Calculated properties

The (001) surface of OsSi2 (Cmce) (10.3 Å film) was studied in r2SCAN meta-GGA, where its mean nearest-neighbour distance equals 2.400 Å, its extent of the slab's atomic coordinates along the surface normal equals 8.904 Å and its shortest interatomic distance equals 2.339 Å.
Within GGA-PBEsol, the (110) Heusler SnPd2Er surface (9.4 Å film) is found to have a mean nearest-neighbour distance of 2.768 Å, an extent of the slab's atomic coordinates along the surface normal of 7.868 Å and a shortest interatomic distance of 2.742 Å.